First-principles data

crystal; space group; functional; volume [Å^3/atom]
RhThSiH; P4/nmm; DFT-r2SCAN; 15.8
alpha-ferrous molybdate; -; r²SCAN+U; 12.9
BiAgGe2S6; C2/c; DFT-r2SCAN; 23.7
SnULi2Te4; P2/m; r²SCAN+rVV10; 29.2
PaKTe2; R-3m; r²SCAN+rVV10; 35.2
CoNi6Sb; P4/mmm; DFT-r2SCAN; 11.6
Sn2BaP2; R-3m; r²SCAN+rVV10; 27.4
Nb2PdPt; Cmmm; DFT-r2SCAN; 16.1
MnVZr2Ge2; P-4m2; DFT-r2SCAN; 17.2
Na2HgCdBr6; R3; r²SCAN+rVV10; 28.5
K2AsF8; C2/m; DFT-r2SCAN; 17.0
Al6Yb4PoO12; I-43m; DFT-r2SCAN; 16.9